First-principles data

1. tetragonal Hf$_5$In in P4/mmm: DFT (r2SCAN) bulk resistivity × MFP, c direction 44.50 10⁻¹⁶ Ω m²
2. CrAg3S4 in P-43m, on the lattice of CrAg3Se4: MS2 magnetic moment per atom 0.21 Bohr magnetons per atom
3. rhombohedral SrMgTl$_2$Cl$_6$ in R-3: DFT-PBEsol (remark: without LO-TO splitting) maximum zone-center phonon frequency (no LO-TO splitting) 265 cm⁻¹
4. P2Se3 in P-3m1: r2SCAN+D3(BJ) (remark: without LO-TO splitting) maximum zone-center phonon frequency (no LO-TO splitting) 370 cm⁻¹
5. trigonal Be$_2$HgZn$_3$Te$_6$ in P3m1: MACE-MPA-0 (machine-learned potential) heat of formation -0.35 eV per atom
6. cubic calcium fluorotitanate in Fm-3m: hybrid DFT (HSE06) (remark: without LO-TO splitting) maximum zone-center phonon frequency (no LO-TO splitting) 658 cm⁻¹
7. trigonal Ga$_4$NAs$_2$P in P3m1: DFT (LDA) density of states within about 0.2 eV of the Fermi energy 0.076 states/eV per atom
8. SrAg2GaGe in Imm2: hybrid DFT (HSE06) bulk modulus B$_0$ 58 GPa
9. monoclinic Zn$_3$Si$_2$GeP$_6$ in C2: hybrid DFT (HSE06) mean bond length at the Ge site for 4-fold coordination 2.357 Å, mean bond length at the Si site for 4-fold coordination 2.278 Å
10. monoclinic Ca$_4$PCl$_5$ in C2/m, [100] axis strained uniaxially by -2%: MACE-MPA-0 (machine-learned potential) atomic volume 28.3 Å3/atom
11. tetragonal Ni$_8$Sn in I4/mmm, biaxially strained by -3% in the (001) plane: DFT-PBEsol (remark: without LO-TO splitting) maximum zone-center phonon frequency (no LO-TO splitting) 308 cm⁻¹
12. rhombohedral Al$_4$BP$_5$ in R3m, same cell size and shape as Al$_4$BAs$_5$: hybrid DFT (HSE06) theoretical bandgap energy 1.51 eV
13. tetragonal BeZnTe$_2$ in I-42d: PET-MAD-S 1.6+D3(BJ) (machine-learned potential) elastic stiffness c44 41.56 GPa, ν (Hill average) 0.252, polycrystalline P-wave velocity 4.151 km s⁻¹, v$_t$ (polycrystal) 2.390 km s⁻¹, θ$_D$ from the mean sound velocity 270.4 K
14. Hf2AgCu in P4/mmm: PET-OMAD-S (machine-learned potential) elastic stiffness c44 58.65 GPa, ν (Hill average) 0.382, polycrystalline P-wave velocity 3.544 km s⁻¹, v$_t$ (polycrystal) 1.547 km s⁻¹, θ$_D$ from the mean sound velocity 200.4 K
15. orthorhombic AgAlSeS in I2$_1$2$_1$2$_1$: MS2 heat of formation -0.72 eV per atom
16. cubic Lu$_2$AgSn in Fm-3m: PET-OMat-S (machine-learned potential) lowest zone-centre optic mode frequency (negative when imaginary) 70.44 cm⁻¹
17. Fe$_2$PbO$_4$ spinel: PBEsol+U (remark: not the ground state) maximum site-projected spin moment 4.341 μ_B
18. tetragonal lead disulfide in I4/mcm: hybrid DFT (HSE06) theoretical direct band gap 1.371 eV
19. tetragonal barium zirconium oxide in I4/mcm, biaxially strained by -3% in the (001) plane: r2SCAN-L strain energy 27.19 meV/atom, half-trace of the in-plane stress tensor (compression negative) -9.549 GPa
20. orthorhombic WAlS$_4$ in Cmmm: DFT (LDA) heat of formation -0.73 eV per atom
21. tetragonal Rh$_2$ZnSi$_2$ in P4/mbm: SevenNet-0 (machine-learned potential) heat of formation -0.58 eV per atom
22. rhombohedral SiNH$_6$F in R3m: PET-OMAD-S+D3(BJ) (machine-learned potential) lowest zone-centre optic mode frequency (negative when imaginary) -274.6 cm⁻¹
23. Zn3MoO6 in R-3: DFT (r2SCAN) lowest zone-centre optic mode frequency (negative when imaginary) -110.0 cm⁻¹
24. rhombohedral CaLa$_2$ZrO$_6$ in R-3: DFT-PBEsol (remark: doubtful) m$_e$* 2.82 m₀